{"formula": "B3As2N", "sg": "P3m1", "xc": "DFT-HSE06", "theoretical E_g [eV]": 0.31}
{"formula": "PdAg", "sg": "Fd3̄m", "xc": "MACE-MPA-0 (machine-learned potential)", "average volume per atom [Å³ per atom]": 16.5}
{"formula": "TaWV₂C₄", "sg": "P3m1", "xc": "DFT-HSE06", "theoretical E_g [eV]": 0.00}
{"formula": "Ru₃As₇P₅", "sg": "P1", "xc": "DFT-PBEsol", "remark": "without LO-TO splitting", "highest optical phonon frequency at Γ [1/cm]": 424}
{"formula": "CaZnO₂", "sg": "Cmcm", "xc": "DFT-r2SCAN", "ΔH_f [eV per atom]": -2.36}
{"formula": "Pb₄Bi₂O", "sg": "I4/mmm", "xc": "DFT-PBEsol", "C33 [GPa]": 100.5, "C44 [GPa]": 3.95, "Poisson's ratio from the Hill-averaged bulk and shear moduli": 0.380}
{"formula": "Ti₄AuSiC₂", "sg": "P6̄m2", "xc": "DFT-PBEsol", "theoretical E_g [eV]": 0.00}
{"formula": "Si₅Sn", "sg": "P3m1", "xc": "optPBE-vdW", "Hill shear modulus [GPa]": 50.13, "Young's modulus E in the Hill approximation [GPa]": 122.1, "C11 [GPa]": 143.1, "C12 [GPa]": 38.68, "C13 [GPa]": 31.50}
{"formula": "Cd4Se3Te", "sg": "R-3m", "xc": "r2SCAN+rVV10", "DOS near E_F (about ±0.2 eV) [states/eV per atom]": 0.145}
{"formula": "CdTiTeO₆", "sg": "P312", "xc": "r2SCAN+D3(BJ)", "minimum optical phonon frequency ω_min at the Γ point (imaginary modes negative) [1/cm]": 89.64, "ε_∞ (isotropic average)": 4.451, "directionally averaged long-wavelength refractive index": 2.110, "double refraction (n_e − n_o)": -0.293}
{"formula": "BaPbLu4O8", "sg": "Amm2", "case": "+1.5% biaxial strain in the (001) plane", "xc": "DFT-PBEsol", "minimum optical phonon frequency ω_min at the Γ point (imaginary modes negative) [1/cm]": 17.41, "ε_∞ (isotropic average)": 4.993, "directionally averaged long-wavelength refractive index": 2.235}
{"formula": "CdCuOS", "sg": "P4/nmm", "xc": "DFT-PBEsol", "remark": "without LO-TO splitting", "highest optical phonon frequency at Γ [1/cm]": 577}